First-principles data

Crystal, Functional, Remark, "E_th (thermochemical, 0 K) [eV]"
F atom elimination from MoHF₂ upon gas-phase electron capture to leave the MoHF⁻ anion, PBE0-D3(BJ)//ωB97X-D3(BJ), not checked against measurements, 3.97